Simulation summary

Sb(SeO3)F (P2_1/m), positive charge carriers (holes) | HSE06 + spin-orbit coupling | thermoelectric power at 300 K and a carrier density of 1e+18 cm⁻³ 630 μV/K | thermoelectric power at 300 K and a carrier density of 1e+19 cm⁻³ 433 μV/K | thermoelectric power at 300 K and a carrier density of 1e+20 cm⁻³ 244 μV/K | thermoelectric power at 300 K and a carrier density of 1e+21 cm⁻³ 110 μV/K
Ag2PdF5 (Immm) | r2SCAN and HSE06 | maximum polar LO phonon wavenumber 568 cm^-1
BaAl2SiS6 (P1), for T = 300 K | r²SCAN | lattice thermal conductivity κL in the a direction 1.2 W/m·K | lattice thermal conductivity along [010] 1.3 W/m·K | κ_lat (c axis) 1.2 W/m·K
CsUO3F (P2_1/m), for T = 300 K | r²SCAN | lattice thermal conductivity κL in the a direction 1.1 W/m·K | lattice thermal conductivity along [010] 2.7 W/m·K | κ_lat (c axis) 0.82 W/m·K